Computed values

Calculations on trigonal CdSrSc4O8 (P-31m, no. 162) with SCAN+rVV10 yield a volume of 16.2 Å3/atom.
With DFT-LDA, we obtain for rhombohedral In3AlNAs3 (R3m, no. 160) a N(E) within ~0.2 eV of E_F of 0.098 states/eV per atom.
Calculations on rhombohedral GdYP2 (R-3m, no. 166) ((0001) biaxial strain, ε = +2.4%) with DFT (PBEsol) yield a strain along the (0001) plane normal of -1.942 %.
With r²SCAN+rVV10, we obtain for monoclinic V2OH2F2 (C2/c, no. 15) ([010], [001] shear strain component = +3.6%) a calculated band gap of 1.11 eV.